Crystal, Symmetry, System, Theory, Calculated minimum direct band gap [eV]
orthorhombic BeCd₂SSe₂, Imm2, on the lattice of BeZn2SSe2, HSE06, 2.618
trigonal Ga₆NP₄As, P3m1, -, HSE06, 0.291